Simulation summary

orthorhombic Mo2C (space group Pbcn), F trapped at a vacancy of Mo / PBEsol on rescaled r²SCAN geometries (remark: not checked against measurements) / log10 of the vacancies per host atom needed to trap half of the F (100 °C) -33.4 / log10 of the vacancies per host atom needed to trap half of the F (400 °C) -18.5 / log10 of the vacancies per host atom needed to trap half of the F (800 °C) -11.6